## double perovskite Ba₂YSbO₆, bismuth substituting for antimony, 1 in 4
DFT-r2SCAN results
ΔE_sub: 2.95 eV

## orthorhombic titanium tantalum germanide TiTa₂Ge₆ (C222)
SOGGA results
remark: doubtful: it includes the strain energy of another functional's geometry
E_form: -0.47 eV per atom

## monoclinic silver copper sulfide AgCuS₆ (C2/m), 2D form, 1 layer
HSE06+D3(BJ) results
theoretical band gap Eg: 0.00 eV

## monoclinic calcium manganese fluoride CaMnF₆(010) surface (C2/m), 14.3 Å film
DFT (LDA) results
conduction band minimum below the vacuum level: 6.49 eV

## tetragonal Ti-V-Mo-Co compound TiVMoCo (P4mm), aluminum substituting for cobalt, 1 in 8
DFT-r2SCAN results
ΔE_sub: -1.92 eV

## trigonal cadmium mercury zinc telluride CdHgZnTe₃ (P3m1), copper substituting for cadmium (site 2 of 2), 1 in 8
vdW-DF3-opt2 results
theoretical energy gap between occupied and unoccupied states: 0.000 eV

## ZrTiSb2 (P21), neutral Zr vacancy, 32-atom cell
DFT-r2SCAN results
average outward displacement of the defect's nearest neighbors: -0.022 Å
largest displacement magnitude among host-lattice atoms: 0.155 Å

## L10 AuCu(101) surface (P4/mmm), 15.5 Å film
DFT-r2SCAN results
surface energy σ: 1.11 J m⁻²

## epsilon-Co₃N, sulfur substituting for nitrogen, 1 in 6
DFT-PBEsol results
ΔE_sub: 0.66 eV

## AgSeO₃, neutral selenium vacancy in a sheet, 20-atom cell
DFT-r2SCAN results
remark: doubtful
work function Φ: 6.47 eV

## Ta3Mo2Rh (Cmmm)
DFT-PBEsol results
mean atomic volume: 16.1 Å³/atom

## hexagonal Pt-Ni-Cu compound Pt₂Ni₃Cu₅ (P6̄m2), gold substituting for nickel (site 2 of 2), 11.1% Au
DFT-PBEsol results
cell parameter a: 2.606 Å
lattice constant c: 20.85 Å
mean distance between the dopant and its 12 nearest neighbours: 2.603 Å
change in average atomic volume: 1.721 %

## monoclinic Cu₂CdGeSSe₃ (Cm)
DFT-r2SCAN results
hole effective mass (harmonic mean over directions): 0.171 m0

## monoclinic GaAlBAs₂P (C2)
DFT-HSE06 results
avg. distance from P to its 4 NNs: 2.214 Å
avg. distance from As to its 4 NNs: 2.351 Å

## Ca2MnO4 (Pbam), (010) surface, 9.2 Å film
MACE-MPA-0 (machine-learned potential) results
surface energy σ: 1.51 J m⁻²

## tetragonal SnSi₂As₄ (P4̄2m), bismuth substituting for tin, 1 in 4
DFT-r2SCAN results
cell parameter a: 5.403 Å
lattice constant c: 5.793 Å
mean distance between the dopant and its 4 nearest neighbours: 2.777 Å
change in average atomic volume: 1.252 %